Computed values

r²SCAN run on Ba2SnBi2 in Immm, (001) surface, 15.3 Å film finished: electron work function = 1.27 eV
HSE06 run on LiBa2AgP2 (lithium barium silver phosphide) in P-6m2, (11-20) surface, 6.7 Å film finished: average nearest-neighbour interatomic distance = 2.627 Å, vertical distance between the film's topmost and bottommost nuclei = 6.793 Å, minimum nearest-neighbour distance = 2.231 Å
r²SCAN+D3(BJ) run on TaNbW2S8 in P-6m2, neutral Ta vacancy, 48-atom cell finished: density of states within about 0.4 eV of the Fermi energy = 0.318 states/eV per atom
GGA-PBEsol run on Sr2NiWO6 (strontium nickel tungsten oxide) in I4/m, Zn_Ni center, 1 in 4 finished: ΔE_sub = -1.45 eV
LDA run on Ag2HgGeSe2Te2 in Fmm2, (110) surface, 9.2 Å film finished: electron affinity = 4.53 eV
r²SCAN+rVV10 run on CdPbO3 in R-3, P substituting for O, 1 in 18 finished: net spin magnetisation per cell = 1.04 μB, largest atomic spin magnetic moment = 0.553 μB
PET-MAD-S 1.6 (machine-learned potential) run on Zn2Cd8S2Te5Se3 in C2 finished: bulk modulus = 46 GPa
HSE12s run on SrFeO2Cl in C2/m, (100) surface, 9.5 Å film (remark: not the ground state) finished: electron affinity = 4.50 eV
r²SCAN+SOC run on YHf2Rh3 intermetallic in P4/mmm, Rh_Hf[0] center, 24-atom cell, from the pure elements (remark: doubtful: it includes the strain energy of another functional's geometry) finished: energy of formation = 1.80 eV
HSE06 run on Pb3SnO6 (lead tin oxide) in R-3, In_Pb center (site 1 of 2), 8.33% In finished: theoretical largest energy gap near the Fermi level = 1.540 eV, largest atomic spin magnetic moment = 0.099 μB
MVS run on Hf2ZrNi intermetallic in P4/mmm finished: density of states within about 0.4 eV of the Fermi energy = 0.929 states/eV per atom
r²SCAN run on enargite-type Cu3SbS4, Bi_Cu center (site 1 of 2), 1 in 12 finished: density of states within about 0.4 eV of the Fermi energy = 0.236 states/eV per atom
GGA-PBEsol run on Ni2Cu7 intermetallic in P-62m, Pd_Cu center (13-fold site), 14.3% Pd finished: density of states within about 0.4 eV of the Fermi energy = 0.757 states/eV per atom
r²SCAN+SOC run on TlPdF3 (thallium palladium fluoride) in Pm-3m, V_Tl[0] center, 40-atom cell finished: density of states within about 0.4 eV of the Fermi energy = 0.273 states/eV per atom
r²SCAN+rVV10 run on VCr2Mn intermetallic in F-43m, (110) surface, 8.0 Å film (remark: doubtful: the run may have ended in a false, metastable or unconverged electronic or spin state) finished: density of states within about 0.2 eV of the Fermi energy = 0.677 states/eV per atom, spin polarisation in the vicinity of the Fermi level = 14.46 %, largest atomic spin magnetic moment = 3.641 μB
r²SCAN+rVV10 run on Ca2Mg3Pd intermetallic in R-3m (remark: doubtful: it includes the strain energy of another functional's geometry) finished: formation energy from the elements = -0.27 eV/atom
MACE-MPA-0 (machine-learned potential) run on Hf3NbPt4Ge4 (hafnium niobium platinum germanide) in Pm finished: isotropic aggregate V_S = 2.273 km s⁻¹, Debye characteristic temperature from elastic data = 296.7 K
BEEF-vdW run on Sc5BiSe4 (scandium bismuth selenide) in Immm, (100) surface, 7.8 Å film (remark: doubtful: it includes the strain energy of another functional's geometry) finished: E_surf = 0.75 J/m2
SevenNet-0 (machine-learned potential) run on FeCoPt intermetallic in Imm2 finished: atomic volume = 12.9 A^3/atom
r²SCAN+rVV10 run on In3Te4 (indium telluride) in R-3m, S_Te center (3-fold site), 1 in 16 finished: ΔE_sub = -0.46 eV
r²SCAN run on Ag3NbSe3Te in R3m finished: atomic volume = 30.4 A^3/atom
HSE06 run on NbNi2Al intermetallic in P4/mmm, (110) surface, 17.6 Å film finished: density of states within about 0.2 eV of the Fermi energy = 0.488 states/eV per atom
HSE12+SOC run on (110) ordered Ta0.5Nb0.5Ge2 surface in C2/m, 9.4 Å film (remark: doubtful: it includes the strain energy of another functional's geometry) finished: E_surf = 1.85 J/m2
PET-OMat-S (machine-learned potential) run on LaBiO3 (lanthanum bismuth oxide) in R-3, Bi_La[0] center, 30-atom cell, from the pure elements finished: energy of formation = 5.65 eV